* rhombohedral LaAlO3 [R-3c], pair made of a substitutional silicon impurity at the aluminum site and a substitutional magnesium impurity at the aluminum site: HSE (remark: a level of Mg_Al–Si_Al may be missing) pairing energy (E_F at the VBM, energy cost of separating the pair) -0.03 eV, pairing energy (E_F at midgap, energy cost of separating the pair) 0.29 eV, pairing energy (E_F at the CBM, energy cost of separating the pair) 0.29 eV